Computed values

According to PBEsol+SOC, neutral V<sub>B</sub> (site 2 of 3) in Al<sub>2</sub>B<sub>5</sub>N<sub>7</sub> in Cm, no. 8 (42 atoms per supercell) has a M<sub>tot</sub> per cell of 0.999 μB, a maximum site-projected spin moment of 0.461 μB and a magnitude of the largest atomic orbital magnetic moment of 0.001 μB.
According to GGA-PBEsol, Fe<sub>Cu</sub> (site 2 of 3) in AlCu<sub>4</sub>Ca<sub>2</sub>Ge<sub>3</sub> in C222, no. 21 (sublattice concentration 1/12) (remark: doubtful) has a M<sub>tot</sub> per cell of 1.828 μB.
At the GGA-PBEsol level, neutral V<sub>O</sub> (next to 3 Mg and 1 Ti) in inverse spinel dimagnesium titanate in Imma, no. 74 (28 atoms per supercell) (remark: doubtful: the moment doesn't fit the electron count, so bands are partly filled on this k-mesh) shows a M<sub>tot</sub> per cell of 1.334 μB and a maximum site-projected spin moment of 0.149 μB.
According to AM05, Ir<sub>Nb</sub> in double perovskite strontium aluminum niobate (sublattice concentration 1/4) has a M<sub>tot</sub> per cell of 1.999 μB and a maximum site-projected spin moment of 1.026 μB.
According to GGA-PBEsol, Mn<sub>Zn</sub> in ilmenite-type zinc metagermanate (sublattice concentration 1/8) has a M<sub>tot</sub> per cell of 5 μB and a maximum site-projected spin moment of 4.162 μB.
According to r²SCAN, a vanadium dopant on a Sn site in stannite SnHgCu<sub>2</sub>Se<sub>4</sub> (sublattice concentration 1/5) has a M<sub>tot</sub> per cell of 1.068 μB and a maximum site-projected spin moment of 1.563 μB.
At the DD-RSH-CAM level, Ge<sub>P</sub> in ordered AlP<sub>0.25</sub>As<sub>0.75</sub> in I-42m, no. 121 (sublattice concentration 1/5) (remark: doubtful) shows a M<sub>tot</sub> per cell of 1 μB and a maximum site-projected spin moment of 0.143 μB.
At the BLYP level, Pt<sub>Ta</sub> in perovskite potassium tantalum oxide (sublattice concentration 1/7) shows a M<sub>tot</sub> per cell of 1 μB and a maximum site-projected spin moment of 0.307 μB.
At the BEEF-vdW level, a vanadium dopant on a Cr site in CrNaRb<sub>2</sub>Cl<sub>6</sub> in Fm-3m, no. 225 (sublattice concentration 1/4) shows a M<sub>tot</sub> per cell of 11 μB and a maximum site-projected spin moment of 2.839 μB.
At the r²SCAN level, Pt substituting for Si in alpha-cristobalite SiO2 in P41212 (1 in 8) shows a M<sub>tot</sub> per cell of 2 μB and a maximum site-projected spin moment of 0.810 μB.
According to GGA-PBEsol, Pt<sub>Mn</sub> in MnCa<sub>2</sub>SbO<sub>6</sub> in P2<sub>1</sub>/m, no. 11 (sublattice concentration 1/4) (remark: not the ground state) has a M<sub>tot</sub> per cell of 12.93 μB and a maximum site-projected spin moment of 3.566 μB.
At the r²SCAN+D3(BJ)-ATM level, neutral V<sub>Mg</sub> (site 2 of 2) in Ga<sub>2</sub>Mg<sub>3</sub>Si<sub>3</sub>N<sub>8</sub> in P-4, no. 81 (32 atoms per supercell) shows a M<sub>tot</sub> per cell of 2 μB and a maximum site-projected spin moment of 0.360 μB.
At the BLYP level, Ti<sub>Al</sub> in Al<sub>2</sub>Sr<sub>3</sub>P<sub>4</sub> in C2/c, no. 15 (doped with 12.5% titanium) shows a M<sub>tot</sub> per cell of 1 μB and a maximum site-projected spin moment of 0.577 μB.
According to r²SCAN+D3(BJ)-ATM, Cl<sub>O</sub> (site 3 of 3) in lutetium digermanate in C2/m, no. 12 (sublattice concentration 1/21) has a M<sub>tot</sub> per cell of 1 μB and a maximum site-projected spin moment of 0.146 μB.
At the rVV10 level, Cr<sub>Si</sub> in copper(II) metasilicate in Pmma, no. 51 (sublattice concentration 1/8) (remark: not the ground state) shows a M<sub>tot</sub> per cell of 8 μB and a maximum site-projected spin moment of 1.256 μB.
At the r²SCAN+rVV10 level, Sc substituting for Cu (site 2 of 2) in Cu3Nb2O8 in P-1 (8.33% Sc) (remark: not the ground state) shows a M<sub>tot</sub> per cell of 10 μB and a maximum site-projected spin moment of 0.679 μB.
According to DFT-LDA, Mn substituting for Cd in CdSiP2 in I-42d (1 in 10) has a M<sub>tot</sub> per cell of 5 μB and a maximum site-projected spin moment of 4.516 μB.
At the r²SCAN+D3(BJ) level, neutral V<sub>Mg</sub> in MgFr<sub>2</sub>H<sub>4</sub> in I4/mmm, no. 139 (63 atoms per supercell) (remark: doubtful: the cell's symmetry or starting geometry may have kept it from a lower structure) shows a M<sub>tot</sub> per cell of 2 μB and a maximum site-projected spin moment of 0.345 μB.
According to r²SCAN, Sb substituting for Hg in MgHgZnS3 in C2 (1 in 5) has a M<sub>tot</sub> per cell of 0.999 μB and a maximum site-projected spin moment of 0.300 μB.
According to HLE16, Ni<sub>Fe</sub> in tavorite-type FeSO<sub>4</sub>F in C2/c, no. 15 (sublattice concentration 1/4) (remark: not the ground state) has a M<sub>tot</sub> per cell of 18 μB and a maximum site-projected spin moment of 4.111 μB.
According to HSE03, neutral Mo<sub>Ag</sub> in a sheet of MoAg<sub>2</sub>Br<sub>6</sub> (36 atoms per supercell) has a M<sub>tot</sub> per cell of 13 μB and a maximum site-projected spin moment of 2.467 μB.
According to WC, Cd<sub>Ga</sub> (4-fold site) in Ga<sub>2</sub>Ca<sub>2</sub>O<sub>5</sub> in Ima2, no. 46 (doped with 25% cadmium) (remark: doubtful: the moment doesn't fit the electron count, so bands are partly filled on this k-mesh) has a M<sub>tot</sub> per cell of 0.625 μB and a maximum site-projected spin moment of 0.097 μB.
At the r²SCAN+rVV10 level, Si<sub>Al</sub> in AlCoMn<sub>2</sub> in F-43m, no. 216 (sublattice concentration 1/8) shows a M<sub>tot</sub> per cell of 65 μB and a maximum site-projected spin moment of 3.694 μB.
According to GGA-PBEsol, neutral V<sub>Ni</sub> in trinickel aluminide in P6<sub>3</sub>/mmc, no. 194 (24 atoms per supercell) (remark: doubtful) has a M<sub>tot</sub> per cell of 2.424 μB.
At the GGA-PBEsol level, a neutral Cd vacancy (next to 4 S) in Cd6S5Se in C222 (24-atom cell) (remark: doubtful: the moment doesn't fit the electron count, so bands are partly filled on this k-mesh) shows a M<sub>tot</sub> per cell of 0.725 μB and a maximum site-projected spin moment of 0.104 μB.
At the HSE level, B<sub>Ge</sub> in kesterite CZGS in I-4, no. 82 (sublattice concentration 1/4) (remark: doubtful) shows a M<sub>tot</sub> per cell of 0.250 μB and a maximum site-projected spin moment of 0.045 μB.
According to GGA-PBEsol, V substituting for Ag in delafossite AgInO2 in R-3m (1 in 13) (remark: doubtful: the moment doesn't fit the electron count, so bands are partly filled on this k-mesh) has a M<sub>tot</sub> per cell of 2.697 μB and a maximum site-projected spin moment of 1.646 μB.
According to GGA-PBEsol, Co substituting for Fe in calcite-type FeBO3 in R-3c (1 in 8) has a M<sub>tot</sub> per cell of 4.998 μB and a maximum site-projected spin moment of 3.836 μB.
At the GGA-PBEsol level, neutral V<sub>In</sub> (site 2 of 5) in AlIn<sub>5</sub>As<sub>4</sub>Sb<sub>2</sub> in P3m1, no. 156 (36 atoms per supercell) (remark: doubtful) shows a M<sub>tot</sub> per cell of 0.330 μB and a maximum site-projected spin moment of 0.053 μB.
According to r²SCAN+rVV10, a neutral In vacancy (site 2 of 2) in Sc3In2Al3N8 in P3m1 (48-atom cell) has a M<sub>tot</sub> per cell of 3 μB and a maximum site-projected spin moment of 0.735 μB.
According to PBEsol+D3(BJ), neutral V<sub>Hg</sub> in ordered Mg<sub>0.5</sub>Hg<sub>0.5</sub>S in I-42d, no. 122 (40 atoms per supercell) (remark: doubtful: the moment doesn't fit the electron count, so bands are partly filled on this k-mesh) has a M<sub>tot</sub> per cell of 1.852 μB and a maximum site-projected spin moment of 0.164 μB.
According to r²SCAN+D3(BJ)-ATM, Ga substituting for W in ZnWO4 in P2/c (25% Ga) has a M<sub>tot</sub> per cell of 3 μB and a maximum site-projected spin moment of 0.835 μB.